DFT results

At the r²SCAN+U+rVV10 level, the (001) surface of (VO)2(SO4)2·H2O in P-1 shows a surface energy γ of 0.2 J/m². According to DFT (r2SCAN), a (100)-oriented surface of tetragonal potassium aluminum selenide (KAlSe2) in I4/mcm has a surface energy γ of 0.2 J/m². At the r²SCAN+rVV10 level, the (0001) surface of LuAg3Sb2S6 in R3 shows a surface energy γ of 0.4 J/m². At the DFT (r2SCAN) level, the (11-20) surface of Ta5N6 in P63/mcm shows a surface energy γ of 2.3 J/m².